At the DFT (r2SCAN) level, PuAg3Li2O6 in C2/m shows a calculated direct gap Eg^dir of 1.04 eV and a calculated Eg (with SOC) of 0.93 eV.

According to DFT (r2SCAN), TiTaRh2 in P4/mmm has a 3d orbital population per Ti atom (occupied states) of 2.8, a centroid of the occupied Ti 3d PDOS (EF = 0) of -2.11 eV, a 5d orbital population per Ta atom (occupied states) of 3.8, a centroid of the occupied Ta 5d PDOS (EF = 0) of -2.92 eV, a 4d orbital population per Rh atom (occupied states) of 8.2 and a centroid of the occupied Rh 4d PDOS (EF = 0) of -3.30 eV.

According to DFT (r2SCAN), GaVPt2 in P4/mmm has an unscreened free-carrier plasma energy ħω_p of 3.29 eV, a smallest principal value of unscreened ħω_p of 2.53 eV, a lowest volume plasmon energy Ep of 12.62 eV, an absorptance averaged over the solar spectrum in the opaque limit of 43 %, a light transmittance τv of a 10 nm layer of 18 % and a spectral width of the hyperbolic regime of 0.00 eV.

According to DFT (r2SCAN), CrVC2 in R-3m has a density of electronic states at εF of 0.31 per eV per atom.

According to DFT (r2SCAN), AlIr2Sc in Fm-3m has a L* (CIELAB colour) of 82, an a* coordinate in CIELAB color space of -8, a CIELAB b* of 25 and a chroma C* of 26.

According to DFT (r2SCAN), Mo13Ti3 in Amm2 has a bulk modulus K of 239 GPa.

According to DFT (r2SCAN), TiP-type HfP has a Drude plasma energy ħΩ_p of 3.30 eV, a square root of the mean-square Fermi velocity of 5.23 ×10⁵ m/s, a bulk resistivity × electron mean free path of 26.0 ×10⁻¹⁶ Ω m², a lowest plasma frequency ωp of 2.49 eV, a maximum plasma frequency of 3.64 eV and a ρλ product along the best axis of 22.2 ×10⁻¹⁶ Ω m².

According to r²SCAN+rVV10, UMnRbS3 in Cmcm has a calculated Eg (with SOC) of 0.00 eV.

At the DFT (r2SCAN) level, SnSiF6 in C2/c shows an electron effective mass along [100] of 0.64 m₀, an out-of-plane (⊥ ab) electron effective mass m* of 1.0 m₀ and an effective mass of electrons along the crystallographic b axis of 1.1 m₀.

According to DFT (r2SCAN), Sn6AgBa2 in P-3m1 has a tin electric field gradient (Vzz) of 11.7 ×10²¹ V/m² and a quadrupole asymmetry parameter for tin of 0.77.

At the r²SCAN+U level, SrMoB2O6 in R-3 shows a mn* parallel to the (001) plane of 2.2 m₀ and an electron effective mass along [001] of 6.8 m₀.

According to DFT (r2SCAN), AlZn4Ag7 in C2/m has a nearest-neighbour Ag–Al distance of 2.68 Å, a smallest zinc–zinc separation d_min of 2.68 Å and a nearest-neighbour Ag–Zn distance of 2.69 Å.

According to r²SCAN+rVV10, rocksalt NpTe has an optical dielectric constant (real part, 633 nm) of -0.45 and an ε″(633 nm) of 8.3.

At the DFT (r2SCAN) level, Sc6SiAs2S3 in C2/m shows an average Bader volume of Sc of 11.0 Å3, an average Bader volume of Si of 28.8 Å3, an average Bader volume of As of 28.7 Å3 and an average Bader volume of S of 26.1 Å3.

According to r²SCAN+rVV10, La6GeP2S3 in C2/m has an unscreened free-carrier plasma energy ħω_p of 3.61 eV, a smallest principal value of unscreened ħω_p of 3.54 eV, a lowest volume plasmon energy Ep of 11.69 eV, an absorptance averaged over the solar spectrum in the opaque limit of 66 %, a light transmittance τv of a 10 nm layer of 62 % and a spectral width of the hyperbolic regime of 0.00 eV.

At the DFT (r2SCAN) level, AmYbO4 in R-3m shows an optical dielectric constant (real part, 633 nm) of 5.1 and an ε″(633 nm) of 3.5.

At the r²SCAN+rVV10 level, TcRbHCl6 in P1 shows a calculated band gap Eg of 1.74 eV.

At the hybrid DFT (HSE06) level, RbCsSiO3 in C2/m shows a calculated direct gap Eg^dir of 5.72 eV and a calculated Eg (with SOC) of 5.58 eV.

At the DFT (r2SCAN) level, CsCmW2O8 in C2/c shows a mean atomic volume of 14.3 Å³/atom.

At the DFT (r2SCAN) level, Pt2RhTi5 in P-4m2 shows a bulk modulus K of 189 GPa.

According to DFT (r2SCAN), Sn4Zn3AgLa2 in P-4m2 has a lanthanum 5d density of states at the Fermi energy per eV per lanthanum atom of 0.34, a lanthanum 4f density of states at the Fermi energy per eV per lanthanum atom of 0.16, a silver 4d density of states at the Fermi energy per eV per silver atom of 0.035, a zinc 3d density of states at the Fermi energy per eV per zinc atom of 0.007, a tin 5s density of states at the Fermi energy per eV per tin atom of 0.035 and a tin 5p density of states at the Fermi energy per eV per tin atom of 0.22.

According to DFT (r2SCAN), EuPb3 in Pm-3m (remark: metallic, and in good metals electrons carry most of the heat) has a PBEsol Wiedemann-Franz electronic thermal conductivity κel at 300 K of 37 W/m-K, a ratio of bulk modulus to shear modulus of 1.86, a longitudinal elastic wave velocity (vl) of 2.64 km s⁻¹, a S-wave velocity VS of 1.48 km s⁻¹, a Debye-averaged speed of sound of 1.64 km s⁻¹, a θ_Debye of 157 K and an amorphous limit of the lattice thermal conductivity of 0.32 W/m-K.

At the DFT (r2SCAN) level, Al2Be3Si6O18 in P6/mcc shows an average Bader volume of Be of 1.5 Å3, an average Bader volume of Al of 3.2 Å3, an average Bader volume of Si of 2.7 Å3 and an average Bader volume of O of 15.6 Å3.

At the r²SCAN+rVV10 level, C13H13AgN4O4S in P-1 shows an average Bader volume of Ag of 21.1 Å3, an average Bader volume of C of 9.8 Å3, an average Bader volume of O of 16.0 Å3, an average Bader volume of N of 11.5 Å3, an average Bader volume of H of 5.4 Å3 and an average Bader volume of S of 21.7 Å3.